Calculated properties

r²SCAN predicts that Ag4Hg4V3O12(AsO4) in C2, No. 5 has a calculated band gap of 1.40 eV.
r2SCAN+rVV10 predicts that CsRh40Te8 in P4/mmm, No. 123 has a bulk modulus of 45 GPa.
r²SCAN predicts that DyTm3O6 in Ibca, No. 73 has a shear modulus of 73 GPa and a Young's modulus of 190 GPa.
r²SCAN predicts that OsSi4P4 in P1 has a shear modulus of 100 GPa and a Young's modulus of 242 GPa.